Calculated properties

| Crystal | Space group | Case | Method | Remark | Energy of formation [eV] |
|---|---|---|---|---|---|
| AuSbS2 | P-1 | neutral Sb vacancy, 32-atom cell, from the pure elements | r²SCAN+D3(BJ)-ATM | - | 2.32 |
| WHf3O8 | P2 | neutral Va_O (site 1 of 4), 24-atom supercell, referenced to the pure elements | DFT-LDA | doubtful: it includes the strain energy of another functional's geometry | 6.66 |
| KRbSe5 | Cm | neutral Va_Se (4-fold site), 28-atom supercell, referenced to the pure elements | DFT (PBEsol) | - | 1.10 |
| Hf2Se3 | R-3 | neutral H_i, 30-atom simulation cell, Se-rich chemical potentials | DFT (r2SCAN) | - | 0.28 |
| Pt3Ir | Pm-3m | neutral H_i, 32-atom simulation cell, Ir-rich chemical potentials | hybrid DFT (HSE06) | doubtful: it includes the strain energy of another functional's geometry | 0.51 |
| MgZn7S5Se3 | P3m1 | neutral Zn vacancy (site 3 of 7), 48-atom cell, from the pure elements | DFT-LDA | doubtful: it includes the strain energy of another functional's geometry | 4.13 |
| In2GaAlP4 | Pm | neutral P interstitial, 32-atom cell, from the pure elements | DFT (PBEsol) | - | 2.82 |
| Na6S2O9 | I4/mmm | neutral Va_S, 34-atom supercell, referenced to the pure elements | SevenNet-l3i5+D3(BJ) (machine-learned potential) | - | 13.74 |
| Pb7S2Se3Te2 | P-1 | neutral Te_Se (site 2 of 2), 28-atom supercell, referenced to the pure elements | optB88-vdW | doubtful: it includes the strain energy of another functional's geometry | 0.64 |
| Ta3Nb2Au | P4/mmm | neutral Ta vacancy (next to 4 Au, 4 Nb and 6 Ta), 24-atom cell, from the pure elements | mBEEF | doubtful: it includes the strain energy of another functional's geometry | 2.20 |
| PdLa3Ge3 | Imm2 | neutral Va_La (next to 5 Ge and 2 Pd), 35-atom supercell, referenced to the pure elements | hybrid DFT (HSE06) | doubtful: it includes the strain energy of another functional's geometry | 3.40 |
| Ga8Te2Se3S3 | P1 | neutral Va_Ga (site 5 of 8), 32-atom supercell, referenced to the pure elements | r²SCAN+D3(BJ) | - | 2.50 |
| Nb4TaC5 | R-3m | neutral Va_C (site 1 of 3), 40-atom supercell, referenced to the pure elements | DFT (PBEsol) | - | 0.34 |
| Au2RhY | P4/mmm | neutral Va_Rh, 32-atom supercell, referenced to the pure elements | r²SCAN+SOC | - | 1.42 |
| Ge3Si13 | Pmm2 | neutral Va_Si (site 9 of 9), 32-atom simulation cell, Ge-rich chemical potentials | mBEEF | doubtful: it includes the strain energy of another functional's geometry | 3.83 |
| InNaSeTe | Cc | neutral Va_Te, 32-atom supercell, referenced to the pure elements | DFT-LDA | doubtful: it includes the strain energy of another functional's geometry | 1.72 |
| Mo6PtGa | Pm-3 | neutral Mo-on-Ga antisite, 32-atom cell, from the pure elements | r²SCAN-L | doubtful: it includes the strain energy of another functional's geometry | 1.35 |
| GaIn4Mg5 | P4/mmm | neutral Va_Mg (site 3 of 3), 40-atom supercell, referenced to the pure elements | PET-OMat-S (machine-learned potential) | doubtful: it relaxed to a cell whose proportions differ from the given one's by over 8% | 0.56 |
| La3Rh2CuIn3 | P31m | neutral In-on-La antisite, 27-atom cell, from the pure elements | PET-OMat-S (machine-learned potential) | - | 1.56 |
| Ga2Cu2LaMg | C2/m | neutral La_Cu, 24-atom supercell, referenced to the pure elements | DFT (PBEsol) | doubtful: it relaxed to a cell whose proportions differ from the given one's by over 8% | 1.31 |
| ZrHf2SiC4 | P3m1 | neutral Hf_Zr, 32-atom supercell, referenced to the pure elements | WC | doubtful: it includes the strain energy of another functional's geometry | -0.06 |
| Ca2BaAs2O8 | R-3 | neutral Va_Ca, 26-atom supercell, referenced to the pure elements | SevenNet-l3i5 (machine-learned potential) | - | 9.33 |
| Zn2Ca2As3 | P-1 | neutral Va_Ca (6-fold site), 28-atom supercell, referenced to the pure elements | PBEsol+D3 | doubtful: it includes the strain energy of another functional's geometry | 4.17 |
| Cu9LaSr2 | C2/m | neutral La_Sr, 36-atom supercell, referenced to the pure elements | hybrid DFT (HSE06) | doubtful: it includes the strain energy of another functional's geometry | -0.45 |
| Pt4Yb3 | R-3 | neutral Va_Pt (site 2 of 3), 28-atom simulation cell, Yb-rich chemical potentials | hybrid DFT (HSE06) | doubtful: it includes the strain energy of another functional's geometry | -0.45 |
| BiAuSr | P6_3/mmc | neutral Va_Au, 24-atom supercell, referenced to the pure elements | DFT (PBEsol) | doubtful | 0.56 |
| MgY2N | P63/mmc | neutral Mg vacancy, 32-atom cell, from the pure elements | r²SCAN-L | doubtful: it includes the strain energy of another functional's geometry | 1.29 |
| Zn2HgMgTe4 | P3m1 | neutral Va_Zn (site 1 of 2), 32-atom supercell, referenced to the pure elements | hybrid DFT (HSE06) | doubtful: it includes the strain energy of another functional's geometry | 3.08 |
| Ir2CaBaN2 | P-4m2 | neutral Va_Ir, 24-atom supercell, referenced to the pure elements | PET-OMat-S (machine-learned potential) | - | 1.45 |
| InGa6Sb7 | P1 | neutral Ga vacancy (site 1 of 6), 28-atom cell, from the pure elements | SOGGA | doubtful: it includes the strain energy of another functional's geometry | 2.04 |
| Al2PAs | P3m1 | neutral As interstitial, 64-atom cell, from the pure elements | DFT-LDA | doubtful: it includes the strain energy of another functional's geometry | 2.92 |
| Au4In4Sn3Sb | P1 | neutral Sb-on-In antisite (next to 4 Au, 3 In and 3 Sn), 36-atom cell, from the pure elements | SevenNet-0 (machine-learned potential) | - | 0.38 |